formula  symmetry  case  functional  remark  result
free pair of neutral magnesium and lead atoms  -  lowest potential curve found, separated-atom asymptote set to zero  scalar-relativistic r²SCAN  not checked against measurements  interaction energy ΔE_int at 0.25 Å 9308.2 eV; interaction energy ΔE_int at 0.3 Å 5987.7 eV; interaction energy ΔE_int at 0.35 Å 4047.2 eV; interaction energy ΔE_int at 0.4 Å 2835.5 eV; interaction energy ΔE_int at 0.45 Å 2030.8 eV; interaction energy ΔE_int at 0.5 Å 1479.6 eV
the aqueous cleavage of the Ge-O bond of Ge(OH)3-OSiH3 (a cluster model of SiGe's oxide) by F⁻  -  3 further explicit waters, etchant at 1 mol/L, associative path  DLPNO-CCSD(T)/CBS//B3LYP-D4 plus ωB97M-V/SMD solvation  this method missed its lab check  activation free energy at 25 °C (largest rise from the reactants or any earlier minimum) 59.9 kJ mol⁻¹; log10 k (Eyring, per bond, k in s⁻¹, 25 °C, 1 M etchant) 2.3
gas-phase reaction SiF2(OH)2 → SiF(OH)2 + F  -  -  PBE0-D3(BJ)  -  DH_298 (bond dissociation enthalpy) 656.8 kJ mol⁻¹; entropy of reaction, ΔS_rxn (T = 298 K, P = 1 bar) 145 J/(mol K)
the gas-phase dissociation Si(SiH3)F3 → SiF3 + SiH3  -  -  PBE0-D3(BJ)//ωB97X-D3(BJ)  not checked against measurements  dissociation energy at 0 K 3.42 eV
dissociative ionization of gaseous Cr(PF3)3 to Cr(PF3)2⁺ + PF3 + 2e⁻ by electron impact  -  -  r²SCAN-D4//ωB97X-D3(BJ)  not checked against measurements; a ground state's spin is unsure  thermochemical onset at 0 K 7.09 eV
Cu2O(100) with 5.6 bridging OH per nm² (a model of copper's native oxide)  -  reaction [C4H9O3P]H* + Ru(EtCp)2 → [C4H9O3P]Ru(EtCp)* + EtCpH (Ru(EtCp)2 = bis(ethylcyclopentadienyl)ruthenium) at a full inhibitor layer of butylphosphonic acid (bound by BuPO3H2 + OH* → PC4H10O3* + H2O; 5.6 per nm²), less one molecule per cell,, 1.43 nm² cell, gas at 10 Pa  transition-state theory on rev-vdW-DF2//r²SCAN+rVV10  not checked against measurements; from a constrained structure, not a true saddle; the final products' energy is unknown; the reference layer relaxed to a lower form; with estimated vibrations  log10 of the net rate per site in s⁻¹ at 150 °C, ignoring competing reactions -55.7; log10 of the net rate per site in s⁻¹ at 250 °C, ignoring competing reactions -45.1; log10 of the net rate per site in s⁻¹ at 350 °C, ignoring competing reactions -37.9
elementary step WOCl3* + * → WCl3* + O* on tetragonal WSi2(112) with Si termination  -  -  harmonic transition-state theory on r²SCAN+rVV10//rev-vdW-DF2  the same calculation in rev-vdW-DF2 missed its lab check on barriers; the surface itself rearranges; the saddle has no imaginary mode on a rigid slab; further bonds break past the saddle  log10(k_f/s⁻¹) at 200 °C 11.6; log10(k_f/s⁻¹) at 300 °C 11.9; log10(k_f/s⁻¹) at 400 °C 12.0; log10 k_b (s⁻¹ per site, unit coverages) at 300 °C 0.7
gas-phase dissociative ionization e⁻ + Ge(vinyl)2 → Ge(vinyl)⁺ + C2H3 + 2 e⁻  -  -  ωB97M-V//ωB97X-D3(BJ)  not checked against measurements  thermochemical onset at 0 K 9.96 eV
near-surface O diffusion into the Si-terminated C54-TiSi2(111) slab  -  axes a < b < c, the most weakly bound atom of an adsorbed layer of 4.4 O atoms/nm² (3 per cell), with the others left on the surface, from its most stable site on the surface to that up to 2.15 Å deep  RPBE on rescaled rev-vdW-DF2 geometries  not checked against measurements; the clean surface is partly reconstructed  overall energy barrier without zero-point correction 1.47 eV
a-InGaZnO4 at a low density of 5.24 g/cm³  -  O atom (bonded to 1 In, 1 Ga and 1 Zn; 3.04 Å from the defect) at interstitial H (charge -1; as H on metal; nearest metals In at 1.8 Å, In at 2.9 Å, Zn at 3.3 Å, In at 3.4 Å and Zn at 3.5 Å)  HSE06 on r²SCAN geometries  such values missed their lab check; a learned potential made the glass; usually not the lowest form at this charge  oxygen-17 quadrupolar coupling C_Q 5.06 MHz
Al(CH3CH(CH3)O)Cl2* → AlCl2* + CH3CH(CH3)O* on the Al-terminated Al3Ti(110) surface  -  -  harmonic transition-state theory on RPBE//rev-vdW-DF2  -  log10(k_f/s⁻¹) at 200 °C 3.7; log10(k_f/s⁻¹) at 300 °C 5.3; log10(k_f/s⁻¹) at 400 °C 6.4; log10 k_b (s⁻¹ per site, unit coverages) at 300 °C 8.1; log10 of the reactive sticking coefficient at 300 °C -0.7
dissociation of BHOC(CF3)(CHC(CF3)(O))* into hfac* and BH* on the Ir(211) surface  -  hfac: hexafluoroacetylacetonate  RPBE//rev-vdW-DF2  not checked against measurements  reaction energy with each species adsorbed separately -0.62 eV
vapor-phase InCl(NH2)2 splitting into neutral InCl(NH2) and NH2 fragments  -  -  B2GP-PLYP-D3(BJ)//ωB97X-D3(BJ)  not checked against measurements  dissociation energy at 0 K 2.95 eV
dissociative ionization of gaseous AlF(NH2)2 by electron impact to give AlF(NH2) + NH2⁺ + 2 e⁻  -  -  B2GP-PLYP-D3(BJ)//ωB97X-D3(BJ)  not checked against measurements  thermochemical onset at 0 K 15.64 eV
interstitial H in amorphous In-Ga-Sn oxide (In:Ga:Sn = 4:1:1)  -  charge +1, as a hydroxyl whose O is bonded to Sn at 2.08 Å, In at 2.23 Å, with the next O 2.3 Å from H  r²SCAN  a learned potential made the glass; this method's wavenumbers just missed their lab check  harmonic wavenumber of the O–H stretching mode 3623 cm⁻¹; O-H bond length 0.974 Å; QTAIM charge of H 0.60 e
wurtzite GaN with La on 8.33% of the cation sites  -  (0001) film at +3% biaxial strain, one quasi-random Ga44La4N48 cell, lowest unconstrained path found for polarization reversal in 48 formula units  HSE06 on r²SCAN+rVV10 geometries  not checked against measurements  polarization switching barrier 70.8 meV per formula unit
Os2Al3  I4/mmm  atomic site-swapping disorder, long-range order parameter 0.75, where 1 is ordered and 0 random, begun with parallel moments  r²SCAN on PBEsol geometries  this functional tends to overestimate metals' moments  Fermi-level DOS per atom 0.31 states/(eV atom); excess energy per atom over the defect-free crystal 0.184 eV atom⁻¹
free pair of neutral aluminum and rubidium atoms  -  lowest-energy electronic state found  scalar-relativistic r²SCAN  -  gap from the lowest to the next electron configuration found with the atoms 2.6 Å apart 0.37 eV; gap from the lowest to the next electron configuration found with the atoms 2.8 Å apart 0.10 eV
CH3CCHCH* ⟶ CH2CCHCH* + H* at the Si-terminated (011) facet of PtSi (lattice constants b < a < c)  -  -  rev-vdW-DF2  not checked against measurements  reaction energy with each species adsorbed separately -0.12 eV
gaseous Zn(CF3)2  -  name: bis(trifluoromethyl)zinc  ωB97M-V without VV10//ωB97X-D3(BJ)  not checked against measurements  rotationally averaged electronic polarisability in the static limit 8.11 Å3
gas-phase elimination of atomic chlorine from MoCl2(OH)⁺ yielding MoCl(OH)⁺  -  -  ωB97M-V//ωB97X-D3(BJ)  not checked against measurements  D(0 K) 3.54 eV
magnesium-doped HfO2, monoclinic P21/c polymorph, 6.25% cation-site substitution, 3.12% of O sites vacant as compensation  -  epitaxially strained to the (111) plane of the polar phase at 0% biaxial strain, in its own lowest-energy orientation, single Hf30Mg2O62 SQS  r²SCAN+rVV10  the monoclinic phase is strongly distorted  ρ 9.611 g/cm³; effective polar vibrational mode frequency 268 cm⁻¹
substitutional Ge_(1−x)Bi_x (Fd-3m, x = 3.12%, [Bi] = 1.4×10²¹ cm⁻³)  -  periodic doping, neutral charge state, lattice vectors held at pristine r2SCAN values, -43m symmetry at the dopant  r²SCAN  not checked against measurements  average Bi nearest-neighbor distance 2.695 Å; Bi off-centering distance 0.00 Å; average distance from the original host atom to its nearest neighbors before substitution 2.458 Å
conversion of surface-bound MoOCl3 and Si(CH3)3 into surface-bound MoOCl2 and SiCl(CH3)3 on Mo(110)  -  -  harmonic transition-state theory on RPBE//rev-vdW-DF2  only an estimate, as no saddle converged  log10 of the forward rate constant in s⁻¹ at 200 °C, per site at unit coverages -10.4; log10 of the forward rate constant in s⁻¹ at 300 °C, per site at unit coverages -6.4; log10 of the forward rate constant in s⁻¹ at 400 °C, per site at unit coverages -3.6; log10 k_b (s⁻¹ per site, unit coverages) at 300 °C -3.7
the gas-phase dissociative electron attachment e⁻ + SnMe3(NH2) → SnMe3 + NH2⁻  -  -  r²SCAN-D4//ωB97X-D3(BJ)  not checked against measurements  thermochemical onset at 0 K 2.54 eV
SiH4 on NH2/OH/NH-terminated amorphous Si2N2O (1.7/3.4/3.4 groups per nm²)  -  not dissociated, surface concentration 0.85E14 cm-2  r²SCAN+rVV10  not checked against measurements; one small patch, and a learned potential made the glass; the surface is metastable, as it has a lower form  E_ad (negative values indicate attraction to the surface) -0.30 eV
ScPd  Pm-3m  r2SCAN structure  r²SCAN + Boltzmann transport with a constant mean free path  this method missed its lab check  normal Hall coefficient at 295 K (low field, negative for n-type conduction) -0.466 ×10⁻¹⁰ m³/C
the gas-phase ligand exchange MoF6 + TiCl4 → MoClF5 + TiCl3F  -  -  ωB97X-D3(BJ) (ωB97X-V for some structures)  -  relative entropy ΔS of the singlet TS in step 1 of 2 at 298 K and 1 bar (separated reactants as zero) -161.4 J/(mol K); ZPE correction to the TS enthalpy relative to the isolated reactants (singlet surface, step 1 of 2) 4.4 kJ mol⁻¹
YNi2Al3  P6/mmm  r²SCAN geometry  r²SCAN  -  ρ₀λ product along a (constant mean free path approximation) 19.2 ×10⁻¹⁶ Ω m²; product of bulk resistivity and electron mean free path for current along c, with constant mean free path 14.1 ×10⁻¹⁶ Ω m²; ratio λ/⟨σ⟩ of mean free path to direction-averaged conductivity (constant λ) 17.1 ×10⁻¹⁶ Ω m²
NiSi (nickel monosilicide)  Pnma  suspended (010)-oriented film, 2.34 nm in thickness,, at 300 K, for charge transport in the [001] direction in a slab of 14 atomic planes  RPBE on rescaled r²SCAN geometries  not checked against measurements  conductance per unit width in the ballistic limit 12.5 G₀/nm; area-normalized ballistic conductance 0.408 ×10¹⁵ S/m²; bulk-normalized ballistic conductance per area 0.832; electrical conductivity normalized to the bulk value for the same constant relaxation time 0.571
gaseous PtOCl  -  name: chlorooxoplatinum  CCSD(T)//ωB97X-D3(BJ)  not checked against measurements; a ground state's spin is unsure  IE_v 10.63 eV; adiabatic ionisation potential (AIP) 10.59 eV; VEA 2.94 eV; adiabatic electron affinity 3.52 eV
abstraction RhCl(CO)2(g) + SiCl3(g) → Rh(CO)2(g) + SiCl4(g)  -  -  PW6B95-D3(BJ)//ωB97X-D3(BJ)  the same calculation in ωB97M-V missed its lab check on activation energies; the saddle lies below the separated products; part of the path wasn't followed, so the barrier may be higher  transition-state enthalpy at 298 K (relative to the separated reactants, doublet path) -115.3 kJ/mol